## bare Ni(111) surface, Cl atom (bonded to 3 Ni of the surface) of the adsorbed product of the step MoO2Cl2 → MoO2Cl* + Cl*, coverage 1.20 per nm²
PBEsol ΔSCF on r²SCAN+rVV10 geometries results
remark: not checked against measurements; the product may have lower forms
Cl 2p3/2 binding energy shift relative to Cl bonded to Mo in gas-phase MoO₂Cl₂ (work function of the adsorbate-free surface added): -2.65 eV

## hydroxylated α-Al₂O₃(0001) (15.3 bridging OH/nm²), Cl atom (in Cl4Si2; bonded to Si) of the adsorbed product of the step O-H* + O-Si(SiCl3)Cl2* → (O)2Si(SiCl3)Cl* + HCl (earlier: Si2Cl6 binds at O-H and loses Cl as HCl; SiCl3 = trichlorosilyl), coverage 0.73 per nm²
PBEsol ΔSCF on r²SCAN+rVV10 geometries results
remark: not checked against measurements; the product may have lower forms
Cl 2p3/2 binding energy minus that of Cl bonded to Si in gaseous Si₂Cl₆: -2.87 eV